- MFM capacitor of tetragonal (P4mm) PbTiO$_3$ (001) with its Co-terminated CoAl(001) top and bottom electrodes shorted, 16 cation planes thick, ending in TiO2 below and PbO above, CsCl-type CoAl strained to fit the film, abrupt single-domain model, polarized away from the top interface, at the interface that the polarization points toward: r2SCAN+rVV10 (remark: not checked against measurements) areal density of contacts from the film's O to the electrode's Co 13.3 per nm², shortest length of contacts from the film's O to the electrode's Co 1.91 Å, mean length of contacts from the film's O to the electrode's Co 1.91 Å, areal density of contacts from the film's Ti to the electrode's Co 26.6 per nm², shortest length of contacts from the film's Ti to the electrode's Co 2.57 Å, mean length of contacts from the film's Ti to the electrode's Co 2.57 Å